* AlS (space group C2/m, monoclinic): r2SCAN volume per atom 23.2 Å3/atom
* Hf2Ti5N9 (space group C2/m, monoclinic): r2SCAN volume per atom 10.2 Å3/atom
* BiSbTe3 (space group R3m, rhombohedral): r2SCAN+rVV10 volume per atom 34.0 Å3/atom
* Sc23VO32 (space group P4/mmm): r2SCAN volume per atom 11.4 Å3/atom
* Fe3Ni (space group P4/mmm): r2SCAN volume per atom 11.6 Å3/atom
* LiNb3 (space group Pm-3n, cubic): r2SCAN volume per atom 17.1 Å3/atom
* Hf2CI2 (space group P-3m1, trigonal): r2SCAN+D4 volume per atom 22.6 Å3/atom
* HfIr2B2 (space group Cc, monoclinic): r2SCAN volume per atom 12.0 Å3/atom
* IrSiP (space group Pmn21, orthorhombic): r2SCAN volume per atom 15.2 Å3/atom
* Cs2NaErF6 double perovskite: r2SCAN volume per atom 18.1 Å3/atom
* FeAl(BO3)2 (space group R-3, rhombohedral): r2SCAN+U volume per atom 8.5 Å3/atom
* Fe6Be3Ga2Si5 (space group P4/mmm, tetragonal): PBEsol volume per atom 10.5 Å3/atom
* MgBe3Se4 (space group P-43m, cubic): r2SCAN+rVV10 volume per atom 19.2 Å3/atom
* PbTh7O16 (space group Fm-3m, cubic): HSE06 volume per atom 14.3 Å3/atom
* MoSiN4 (space group P-6m2, hexagonal): r2SCAN volume per atom 8.7 Å3/atom
* WTeSe (space group C2/m, monoclinic): HSE06+D3 volume per atom 21.7 Å3/atom